Computed values

We ran r2SCAN+rVV10 on the ligand transfer F* + PCl3 → Cl* + PFCl2, which hands Cl to a top Hf atom (originally bonded to 5 F and 3 O) on fluorinated m-HfO2(-111) with 18.3 F/nm² (A = 1.31 nm² per surface cell) (remark: the starting site has a lower form; the surface is metastable, as it has a lower form) and found that its chlorine-hafnium distance in the transition-state geometry, for the bond that forms is 2.70 Å, its phosphorus-fluorine distance in the transition-state geometry, for the bond that forms is 2.12 Å, its phosphorus-chlorine distance in the transition-state geometry, for the bond that breaks is 2.53 Å, its fluorine-hafnium distance in the transition-state geometry, for the bond that breaks is 2.04 Å and its lower bound on the imaginary frequency of the first-order saddle point is 117 1/cm.